Compound  Symmetry  System  Theory  Remark  Calculated VBM–CBM gap [eV]
orthorhombic HfV$_2$TaC$_4$  #25  using the TiV$_2$TaC$_4$ cell parameters  HSE06  -  0.0
tetragonal MgAl$_2$Te$_4$  #125  -  HSE06  -  0.6
cubic ordered Ba$_{0.75}$Sr$_{0.25}$  #221  -  BEEF-vdW  -  0.0
monoclinic W$_2$MoS$_3$Se$_3$  #8  -  DD-RSH-CAM+SOC  -  1.4
tetragonal BaYSe$_2$F  #123  ε$_{biax}$ = -2% in the (001) plane  HSE06  -  2.3
monoclinic PbHg$_2$ZnSe$_4$  #6  -  PBEsol  -  0.6
cubic HfZrMoCu  #216  using the HfZrMoIr cell parameters  HSE06  -  0.0
MgCuInTe2S  Cm  -  PBEsol  -  0.0
Al2AsSb  P3m1  -  HSE06  -  1.0
monoclinic ZrSnSe$_2$Te$_2$  #10  -  HSE06  -  0.0
hexagonal NbWS$_2$Te$_2$  #187  -  HSE06  -  0.0
tetragonal RhCuAl$_2$  #123  -  HSE03  -  0.0
orthorhombic BeZnSeTe  #25  +3.6% strain along [001], no Poisson relaxation  HSE06  doubtful: the step to a band edge, which was taken from another method's bands, may not hold here  2.3
monoclinic ScInNb$_2$S$_8$  #3  -  r²SCANh  -  0.9
Na2AgAsTe4  I-4  -  BEEF-vdW  -  0.3
hexagonal BaNiGa  #194  -  HSE06  -  0.0